Calculated properties

SiHCl<sub>2</sub> adsorbate on the silicon-terminated (10-12) face of NbSi<sub>2</sub> already covered by 13.7 additional silicon atoms per square nanometer, 1.53 nm² cell / rev-vdW-DF2 (remark: the surface itself rearranges; the layer has a lower arrangement that the search missed) / shortest Si-Si bond length at the adsorbate/surface interface 2.34 Å / d(Cl–Si) in the adsorbate 2.08 Å / d(Si–H) in the adsorbate 1.49 Å